Within HSE06@PBE, the (0001) surface of beta-Si3N4 in P63/m (4.4 Å film) is found to have a calculated minimum direct band gap of 2.829 eV. Experiment gives bulk Si3N4 (γ, spinel, Fd-3m) a band gap of 5.05 eV (direct).
Within HSE06@PBE, cubic AlAs is found to have a calculated minimum direct band gap of 2.522 eV. Measurements on AlAs (F-43m) find a smallest direct gap of 3.0 eV (298 K).
Within HSE06@PBE, a (110)-oriented surface of cubic CaCl2 in Fm-3m (9.4-Å-thick slab) is found to have a calculated minimum direct band gap of 5.893 eV. As measured, bulk CaCl2 (Pnnm) has a band gap of 10.5 eV (single crystal, XPS and quantum yield).
Within HSE06, a (010)-oriented surface of orthorhombic ordered Sn0.5Ge0.5O2 in Cmmm (13.3-Å-thick slab) is found to have a calculated minimum direct band gap of 2.327 eV.